Computed values

r2SCAN meta-GGA gives Cl diffusion along the symmetrical [1-10] tilt boundary (Σ = 3, (111) boundary plane) in face-centred cubic Ir (remark: this method missed its lab check) a segregation energy from its most stable site in bulk Ir (negative if bound) of -0.63 eV.